Calculated properties

With r2SCAN+U, we obtain for Mg4MnV3(PO4)4(OH)F3 [P1] a calculated least direct gap of 2.32 eV.

With HSE, we obtain for Sn4WSiO9 [I-4] a calculated least direct gap of 3.56 eV.

With r2SCAN+U, we obtain for zirconium vanadium oxide (ZrV2O5) [C2/c] a calculated least direct gap of 1.38 eV.

Experiment gives MgO (rocksalt, Fm-3m) a band gap of 7.5 eV (approximate value). Calculations on NiAs-type MgO [P63/mmc] with r2SCAN+U yield a calculated least direct gap of 5.34 eV.

Calculations on cesium sodium bismuth bromide (Cs2NaBiBr6) [Fm-3m] with HSEsol yield a calculated least direct gap of 4.03 eV, a density of 4.41 g/cm³ and an energy above competing phases of 9 meV/atom.

With r2SCAN+U+rVV10, we obtain for Sr2Mn2NCl5 [P-421m] a calculated least direct gap of 1.29 eV.

Calculations on SrNiN [Cmcm] with HSE yield a calculated least direct gap of 1.00 eV.

Calculations on hafnium titanium fluoride (HfTiF6) [Fm-3m] with r2SCAN+U yield a calculated least direct gap of 2.02 eV.

Calculations on K2MgH4 [I4/mmm] with HSE yield a calculated least direct gap of 4.92 eV.

Calculations on CoO(OH) [Pmn21] with HSE yield a calculated least direct gap of 3.84 eV.

With r2SCAN+rVV10, we obtain for tin tantalum oxide (SnTaO4) [P2/c] a calculated least direct gap of 2.49 eV.

With HSE, we obtain for SrAgGeNbO6 [R3] a calculated least direct gap of 4.26 eV.

With HSE, we obtain for B3P3N8 [P-4] a calculated least direct gap of 3.27 eV, a density of 3.57 g/cm³ and an energy above competing phases of 282 meV/atom.

With HSE, we obtain for sodium ruthenium oxide (NaRuO3) [R-3] a calculated least direct gap of 2.39 eV, a density of 4.65 g/cm³ and an energy above competing phases of -16 meV/atom.

Calculations on olivine Mn2GeO4 with HSE yield a calculated least direct gap of 2.87 eV and a calculated band gap with spin-orbit coupling of 2.85 eV.

With r2SCAN+rVV10, we obtain for YWSbO7 [P-1] a calculated least direct gap of 3.27 eV.

With HSE, we obtain for SrAl2SiO3N2 [P212121] a calculated least direct gap of 5.29 eV.

Calculations on yttrium tin tantalum nitride (YSn2TaN4) [C2/c] with r2SCAN+rVV10 yield a calculated least direct gap of 1.46 eV.

Calculations on hafnium tungsten nitride (Hf3WN6) [R3] with r²SCAN yield a calculated least direct gap of 1.81 eV.

Calculations on inverse spinel Mg2TiO4 [Imma] with HSE yield a calculated least direct gap of 4.40 eV.

Calculations on calcium phosphide (Ca5P3) [Pnma] with HSE yield a calculated least direct gap of 0.35 eV.

Calculations on SbPS4 [P-1] with r2SCAN+rVV10 yield a calculated least direct gap of 1.63 eV.

With HSE, we obtain for thallium ruthenium oxide (TlRuO3) [R-3] a calculated least direct gap of 2.20 eV, a density of 5.99 g/cm³ and an energy above competing phases of -20 meV/atom.

Calculations on cesium copper indium chloride (Cs2CuInCl6) [Fm-3m] with HSEsol yield a calculated least direct gap of 1.37 eV, a calculated band gap with spin-orbit coupling of 1.36 eV, a density of 4.21 g/cm³ and an energy above competing phases of 31 meV/atom.